Computed values

B-doped Si₃Ge (P-4m2, 1.04% of Si sites substituted, 3.8×10²⁰ cm⁻³), ordered alloy, periodic array of neutral dopants, site beside 4 Si, at the undoped r2SCAN lattice, site symmetry -42m, no spin-orbit coupling by HSE06 on r²SCAN geometries (remark: not checked against measurements; another form is close in energy, and other methods may prefer it) -> number of delocalised holes introduced per dopant 1